Simulation summary

When the B-tantalum pentoxide(111) surface is calculated with r2SCAN meta-GGA, the surface energy γ is 1.01 J m⁻².
We ran r²SCAN+rVV10 on the (010) surface plane of F (fluorine) (#64) and found that its surface energy γ is 0.11 J m⁻².
When the MnMo₂B₂(211) surface (#127) is calculated with r2SCAN meta-GGA, the surface energy γ is 3.14 J m⁻².
We ran r2SCAN meta-GGA on the Co₄MnTh(213̄1) surface (#187) and found that its surface energy γ is 1.95 J m⁻².
When the LiSiB(101̄0) surface (#186) is calculated with r2SCAN meta-GGA, the surface energy γ is 1.27 J m⁻².
When the Al₂HgSb₂O₇(101̄1) surface (#155) is calculated with r2SCAN meta-GGA, the surface energy γ is 0.33 J m⁻².
When the (20-21) surface of Ta2MnFe3 (P63/mmc) is calculated with r2SCAN meta-GGA, the surface energy γ is 2.80 J m⁻².
We ran r2SCAN meta-GGA on the (101) surface of Cu2BeSnSe4 (I-4) and found that its surface energy γ is 0.43 J m⁻².